Calculated properties

2H-AlN, Hf-Li pair (Hf_Al–Li_Al), charge 0, spin 1/2, about C1 symmetry, nucleus: Al with 4 N at 1.87 to 1.91 Å, 1.91 Å from the atom with the most spin
functional: HSE06
remark: the isotropic part lacks core polarization
principal ²⁷Al hyperfine coupling of smallest magnitude: -21.5 MHz
intermediate-magnitude principal value of the ²⁷Al hyperfine tensor: -25.2 MHz
principal ²⁷Al hyperfine coupling of largest magnitude: -25.9 MHz

Mo [Im-3m], Ta-N pair (Ta on Mo's site and interstitial N), 108-site supercell
functional: PBEsol on rescaled r²SCAN geometries
remark: not checked against measurements
binding energy E_b in the most energetically favorable arrangement identified (positive values indicate attraction): 0.237 eV

protolytic elimination of HF from MoF6 + CH3CH2OH to form Mo(CH3CH2O)F5 in the gas phase
functional: PBE0-D3(BJ)//ωB97X-D3(BJ)
remark: the same calculation in ωB97M-V missed its lab check on activation energies
Δ‡H at 298 K (singlet PES, referenced to separated reactants): 36.8 kJ/mol

Si3N4/Al0.25Ga0.75N (polar faces), N atom (bonded to 4 Si at 1.78 to 1.95 Å; 3.5 Å from the defect's centre; 3.5 Å into the amorphous Si3N4 from the interface at the metal face (0001) of Al0.25Ga0.75N) at an N vacancy (charge +3; 5.3 Å into the amorphous Si3N4 from the interface at the N face (000-1) of Al0.25Ga0.75N) in a stack
functional: HSE06 ΔSCF
remark: atoms' shifts narrowly missed their lab check; one small model of the interface; includes a wider rearrangement of the stack; atoms move off their sites; includes this model's interface dipole
ΔBE(N 1s) vs. the interior average of defect-free Al0.25Ga0.75N: 2.50 eV

C2H6 adsorbed on the clean Ti(0001) surface, associative (non-dissociative) adsorption at 0.84 nm⁻²
functional: r²SCAN+rVV10
remark: this method missed its lab check; the slab's magnetism is unchecked; the slab's magnetism is probably much exaggerated
adsorbate binding energy E_b (more negative = stronger binding): -0.23 eV

the product complex of the gas-phase ligand exchange Ir(hfac)(CO)2 + SiH2Cl2 → IrCl(CO)2 + SiH2ClOC(CF3)(CHC(CF3)(O)), singlet; hfac: hexafluoroacetylacetonate
functional: ωB97X-D3(BJ)
iridium–oxygen distance for the bond that the reaction cleaves: 3.81 Å
iridium-oxygen bond order from Mayer analysis for the bond that the reaction breaks: 0.00
silicon–chlorine distance for the bond that the reaction cleaves: 2.71 Å
silicon-chlorine bond order from Mayer analysis for the bond that the reaction breaks: 0.33
Ir-Cl internuclear distance for the bond formed in going from reactants to products: 2.36 Å
Mayer bond order of the Ir–Cl bond formed in the reaction: 0.55

monoclinic HfO2 [P21/c, No. 14], C-Nb pair (C_O–Nb_Hf), charge 0, spin 1/2, on the O site with 4 Hf at a mean 2.20 Å, about C1 symmetry, nucleus: O with 1 Nb at 2.03 Å and 2 Hf at 2.08 to 2.13 Å, 2.73 Å from the atom with the most spin
functional: r²SCAN on HSE06 geometries
remark: this charge is never the stable one
C_Q(¹⁷O): -1.57 MHz
Voronoi atomic spin population ρ: 0.017 electrons

amorphous InGaZnO_x (In/Ga/Zn molar ratio 5/1/3), O atom (of those within 4 Å) whose 1s level changes most at an O vacancy holding one H (charge -1; with two electrons trapped on metals)
functional: r²SCAN ΔSCF
remark: not checked against measurements; a learned potential made the glass; without the cell's charged background, about 0.2 eV higher per unit of positive charge; most sites may ionize in a larger cell; most sites are probably less stable than at charge +1
O 1s BE shift vs. the defect-free film's O mean (average of 18 sites): -0.52 eV
O 1s core-level binding energy shift relative to the O average in the defect-free film (minimum over 18 sites): -1.43 eV
highest O 1s core-level shift among 18 sites, relative to the mean O 1s binding energy of the defect-free film: 0.23 eV
ΔE_B(O 1s) averaged over the 4 sites with a first coordination shell of 2 In and 2 Zn, measured from the mean O value in the film without defects: -0.29 eV
ΔE_B(O 1s) relative to the O average in the defect-free film (mean of the 3 sites coordinated to 1 In, 1 Ga and 1 Zn): -0.53 eV

amorphous InZnO_x (In/Zn = 1/3), O atom (bonded to 1 In and 4 Zn; 3.11 Å from the defect) at an O vacancy with one H 3.9 Å away (charge -1; as H on metal; the missing O was bonded to 1 In and 3 Zn; the metals nearest to the vacant site are Zn at 1.5 Å, Zn at 1.7 Å, Zn at 1.8 Å, Zn at 2.6 Å and Zn at 2.9 Å)
functional: r²SCAN
remark: such values missed their lab check; a learned potential made the glass; metals trap two of the electrons, and in HSE06 such forms are almost never as stable as charge +1
¹⁷O quadrupole coupling C_Q (eQV_zz/h): 2.10 MHz
electric field gradient asymmetry parameter: 0.62

rhombohedral perovskite LaAlO3, substitutional Mn on the Al site (Mn_Al), total magnetization (μB): 3 for q = +1, 4 for q = 0
functional: HISS
remark: this method missed its lab check
charge-state transition level (0/+1) referenced to the VBM: 2.73 eV
charge-state transition level (0/+1) under the CBM: 3.43 eV

gas-phase addition pathway from WOF4 + HCOOH to W(HCOO)(OH)F4
functional: CCSD(T)//ωB97X-D3(BJ)
remark: not checked against measurements; a species has a lower isomer
enthalpy change of the reaction at 298 K: 24.3 kJ/mol

bare NiSi(010), in the setting Pnma, whose b is the shortest axis, surface Ni atom (bonded to 4 Si, and to Br and Ti of the adsorbate; 0.3 Å above the adsorbate-free surface's top heavy atom; one of 2 alike) beside reacted TiBr4 (split into Br3Ti (on Ni and Si) and Br (on Si)), coverage 0.89 per nm²
functional: r²SCAN ΔSCF on r²SCAN+rVV10 geometries
remark: its lab check passed, but had no case like this; the thin slab distorts; the surface is metastable, as it has a lower form; its calibration, in a metal, may not carry over; other products may be lower
Ni 2p3/2 core-level binding energy (CLBE, Fermi-level reference, aligned to one measured peak): 852.79 eV

Q³ α-cristobalite SiO2(101) surface (4.9 SiOH nm⁻²), band of the bend of OH bonded to Si (the 3rd highest in wavenumber of 6 such; one mode per cell) at the reacting site before the step Si-O-H* + HfCl4 → Si-O-HfCl3* + HCl (earlier: SiCl4 binds at O-H and loses Cl as HCl, then H2O replaces the grafted group's Cl with OH, releasing HCl (three times)), cell area 1.6 nm²
functional: rev-vdW-DF2
remark: not checked against measurements
integrated IR absorption intensity per cell, polarised along the surface normal: 15 km/mol

gas-phase dissociative ionization e⁻ + YEt2(NH2) → YEt(NH2) + C2H5⁺ + 2 e⁻
functional: B2GP-PLYP-D3(BJ)//ωB97X-D3(BJ)
remark: not checked against measurements
thermochemical onset at 0 K: 10.76 eV

wurtzite ZnO [P63mc, No. 186], Ag-F pair (Ag_Zn–F_O), charge 0, atom: O with 3 Zn at 1.91 to 1.93 Å and 1 Ag at 2.23 Å, 2.2 Å from the defect
functional: r²SCAN ΔSCF
remark: such values missed their lab check
O 1s core-level shift relative to the perfect crystal: -0.61 eV
initial-state component of the oxygen 1s XPS chemical shift, referenced to the defect-free host: -0.50 eV
ΔE_B(O 1s) due to final-state effects (vs. the pristine host): -0.11 eV

4H-SiC [P63mc, No. 186], N-vacancy pair (N_C–V_C), hexagonal and quasi-cubic C sites, net spin 0 μB at charge +1 and 1 μB at charge 0, metastable configuration at charge 0
functional: HISS
remark: such barriers missed their lab check, and real ones can be far lower
electron capture barrier from Marcus theory (initial charge state +1): 0.05 eV
classical barrier for hole capture at charge state 0 (configuration-coordinate diagram): 2.08 eV
non-radiative hole-capture barrier by Marcus theory, starting from charge state 0: 1.18 eV

the reaction Ru(cymene)(chd)* → Ru(cyclo[C(CH(CH2)(CH3))CHCHC(CH3)CHCH])(chd)* + H* on Ru(10-15) precovered with 0.6 cymene per nm², 1.69 nm² cell, chd: 1,3-cyclohexadiene, cymene: p-cymene
functional: harmonic transition-state theory on r²SCAN+rVV10//rev-vdW-DF2
remark: the same calculation in rev-vdW-DF2 missed its lab check on clean surfaces' barriers; the search may have missed a lower arrangement of the layer; may be too fast, as any rise to the separated fragments isn't counted
log10 γ (reaction probability per gas-phase collision with the surface, no blocking by the layer, 300 °C): 0.0

Br-covered InP(110) at a coverage of 16.3 Br atoms/nm², starting from the clean surface, 1.47 nm² surface cell
functional: r²SCAN+rVV10
remark: a lower structure may exist; a rebuilt layer, which a real surface needn't reach
q_P from Bader analysis before modification, averaged over surface P that will bond to 1 added Br: -0.93 e
avg. Bader partial charge, surface P carrying 1 added Br, after modification: -0.16 e
mean P–In back-bond length before modification, for back bonds that stay intact, surface P bonded to 1 of the added Br: 2.570 Å
mean bond distance from surface P carrying 1 added Br to its back-bonded In neighbours, intact bonds, after modification: 2.552 Å

Si_3≡Si• centre near the interface of SiO2 on Si0.75Ge0.25(001) strained to Si, 0.8 Å into the Si0.75Ge0.25 from interface 2, total charge 0, reaction: Si-H + NH3 → Si-NH2 + H2
functional: HISS
remark: one path at one site in one model; not checked against measurements
E_a (forward): 1.16 eV
E_TS − E_FS: 1.05 eV
ΔE = E_final − E_initial: 0.10 eV

In_3 adsorbed on the (2×1) O/W(110) surface with 0.50 ML O in triply coordinated sites, most stable structure located, not reacted with the substrate
functional: GGA-PBEsol
remark: the same calculation in r2SCAN+rVV10 missed its lab check
cluster binding energy per atom vs. separated adatoms on the surface (positive = bound): 0.08 eV
energy to remove one atom from the cluster as an isolated adatom: 0.11 eV
energy released per atom on forming the adsorbed cluster from free gas-phase atoms (positive if exothermic): 2.82 eV

interstitial H in amorphous In-Al-Zn oxide (In:Al:Zn = 3:1:2), mean over sites
functional: HSE06 (relaxed in HSE06)
remark: a learned potential made the glass; probably too shallow; leaves out levels buried in the valence band, so may be too shallow
Kohn-Sham eigenvalue of the occupied H state minus E_CBM (q = -1): -1.97 eV

Zr at the coincidence interface of Ir(111) with O-terminated α-quartz SiO2(0001), most stable site, one solute atom per 0.83 nm², matched at 13:4 surface cells, rotated by 13.9°, SiO2 strained by -0.4% and -0.4%
functional: r²SCAN
remark: an idealized interface, with no sites tried inside the SiO2; the partner has distorted
distance from the Zr solute to the nearest O atom: 2.04 Å
distance from the Zr solute to the nearest Ir atom: 2.57 Å
Bader charge of the Zr solute: 2.38 e
Zr solute Voronoi volume: 12.6 Å3

the reaction Ti(CH3)* + H* → Ti* + CH4* on Si/Ti-terminated Ti5Si3(0001)
functional: RPBE//rev-vdW-DF2
remark: the program warned about an electronic state; the saddle is only one stage's, and another may be higher; DFT didn't follow the whole path
E_act vs. separately adsorbed reactants: 1.48 eV

amorphous InGaO_x (In/Ga = 1/1), Ga atom (bonded to 5 O; 3.44 Å from the defect) at an O vacancy holding one H (charge -1; as H on metal; the missing O was bonded to 3 In and 1 Ga; nearest metals Ga at 1.9 Å, In at 2.4 Å, In at 2.6 Å, In at 2.7 Å and In at 3.1 Å)
functional: HSE06 on r²SCAN geometries
remark: such values missed their lab check; a learned potential made the glass; it may ionize in a larger cell; metals trap two of the electrons, and in HSE06 such forms are almost never as stable as charge +1; includes a lasting rearrangement of the glass
NQCC C_Q for Ga-71: 19.5 MHz

atomic Cl adsorbed on Si-terminated IrSi(011) (axes b < a < c) precovered with 2.5 CH2CHCH2 per nm², 1.57 nm² cell
functional: rev-vdW-DF2
net atoms-in-molecules (AIM) charge of the adsorbate: -0.74 e
Δφ on adsorption: 0.31 eV
upper end of the adsorbate's harmonic vibrational spectrum: 300 cm⁻¹

surface reaction Al(CH3)3I* + Cu* → Al(CH3)2I* + Cu(CH3)* on η2-CuAl(001) (setting b < c < a) with a mixed Al/Cu surface termination
functional: rev-vdW-DF2
remark: this method puts whole depositions too far uphill
reaction energy at infinite separation of the adsorbed species: -0.86 eV

perovskite (SrHfO3)_8 cell with Bi occupying 2 of the Sr positions and 1 more left vacant, stress-free Pm cell, most stable ordering found, pseudocubic frame with a ≤ b ≤ c, single-domain state at 0 K, strain held fixed
functional: GGA-PBEsol
remark: the same calculation in r2SCAN+rVV10 missed its lab check; the cell is polar, so this may be a frozen ferroelectric's response
average static permittivity ⟨ε_s⟩: 37.0
static dielectric constant ε_0 in the a direction: 43.6
static permittivity in the b direction: 29.5
static relative permittivity along the c axis: 37.8

ordered Ga0.75Al0.25P [P-43m, No. 215], substitutional Re on the Al site (Re_Al), ordered phase of the alloy
functional: HSE06
remark: a charge may not be stable
maximum stable charge state: 2 e

third transition state in the aqueous cleavage of the Si-N bond of SiCl(OH)2-NHSiH3 (a cluster model of nitride with leftover Cl) by OH⁻ with N(CH3)4⁺, 3 further explicit waters, etchant at 1 mol/L, its parts already together, associative path; at this point: Si-N breaks
functional: ωB97M-V/SMD//B3LYP-D4
Wiberg bond index of the Si–N bond to the leaving group: 0.24
IAO atomic charge at the Si centre: 1.74 e
IAO-derived partial atomic charge on the N being displaced: -0.98 e

reaction Al(CH3CH(CH2)CH3)3Br* + ZrBr3* → Al(CH3CH(CH2)CH3)2Br* + Zr(CH3CH(CH2)CH3)Br3* on Al-terminated D023-ZrAl3(110)
functional: rev-vdW-DF2
remark: this method missed its lab check
E_act vs. separately adsorbed reactants: 0.67 eV

single W adatom on single-layer WSe2 with its in-plane lattice constant expanded by 1.5% in both directions
functional: transition-state theory on r²SCAN+rVV10
remark: this method missed its lab check on barriers; the adatom is metastable, as it's lower once it enters or rearranges the surface
hopping rate per path in the easiest direction at 25 °C: 6e+07 s⁻¹
hopping rate per path in the easiest direction at 100 °C: 5.8e+08 s⁻¹
hopping rate per path in the easiest direction at 250 °C: 7.9e+09 s⁻¹
hopping rate per path in the easiest direction at 400 °C: 3.3e+10 s⁻¹

bare Co(0001) slab, surface Co atom (bonded to 9 Co, and to C of the adsorbate; 0.1 Å above the adsorbate-free surface's top heavy atom; one of 2 alike) beside the adsorbed product of the step Co(C5H5)(CO)* → Co(C5H5)* + CO* (earlier: CoCp(CO)2 dissociates at its bond to CO), 1.19 nm⁻² coverage
functional: r²SCAN+rVV10
remark: the product may have lower forms
length of the shortest cobalt–cobalt bond: 2.47 Å
max. Co-Co bond distance: 2.49 Å
Co(surface)-C(adsorbate) bond distance: 1.73 Å